Within r2SCAN+rVV10, Mo(110) on Al2O3(01−12) (corundum structure) is found to have an interfacial separation of 2.04 Å.
Pt(001) in contact with LiCl(001) was studied in r2SCAN+rVV10, where its interfacial separation equals 2.62 Å.
Pt(001) on Ti-ended CaTiO3(010) (orthorhombic perovskite structure) was studied in r2SCAN+rVV10, where its interfacial separation equals 1.97 Å.
Within r2SCAN+rVV10, Ni(111) in contact with WO3(−101) is found to have an interfacial separation of 1.33 Å.
Within r2SCAN+rVV10, Al(001) on Ti-ended Ti5Si3(0001) (Mn5Si3 structure) is found to have an interfacial separation of 1.31 Å.
Co(0001) in contact with α-silicon nitride-type Si3N4(10−10) was studied in r2SCAN+rVV10, where its interfacial separation equals 1.76 Å.
Within r2SCAN+rVV10, Pd(001) in contact with baddeleyite-type HfO2(−111) is found to have an interfacial separation of 1.62 Å.
Within r2SCAN+rVV10, Zn(0001) in contact with Ta2O5(111) is found to have an interfacial separation of 2.27 Å.
Within r2SCAN+rVV10, Cu(111) in contact with InTaO4(010) is found to have an interfacial separation of 1.87 Å.
Within r2SCAN+rVV10, Ag(001) in contact with ZnO(11−20) is found to have an interfacial separation of 2.24 Å.
Rh(111) in contact with TiAl-ended Ti3AlN(111) was studied in r2SCAN+rVV10, where its interfacial separation equals 1.99 Å.
Within r2SCAN+rVV10, Rh(111) in contact with YF3(001) is found to have an interfacial separation of 2.23 Å.
Within r2SCAN+rVV10, Pd(111) in contact with V-ended V2AlC(0001) is found to have an interfacial separation of 2.13 Å.
Zn(0001) in contact with GaN(10−10) was studied in r2SCAN+rVV10, where its interfacial separation equals 2.31 Å.
Within r2SCAN+rVV10, CuZn(110) in contact with α-silicon nitride-type Si3N4(10−10) is found to have an interfacial separation of 1.72 Å.
Mo(110) in contact with LaInO3(100) was studied in r2SCAN+rVV10, where its interfacial separation equals 1.28 Å.